Computed values

## silicon carbodiimide nitride (#41), Li_Si
DD-RSH-CAM results
nearest-neighbour Li–N distance, charge state -2: 1.91 Å
displacement of Li from the lattice site in charge state -2: 0.10 Å
nearest-neighbour Li–N distance, charge state -3: 1.96 Å
displacement of Li from the lattice site in charge state -3: 0.18 Å